Formula	Space group	Method	Np 5f orbital occupancy per atom	Band center ε_5f − EF of occupied Np states [eV]	Br 4p orbital occupancy per atom	Band center ε_4p − EF of occupied Br states [eV]
CsTl₂NpBr₈	P2/m, No. 10	r²SCAN+U	3.8	-1.55	5.3	-1.64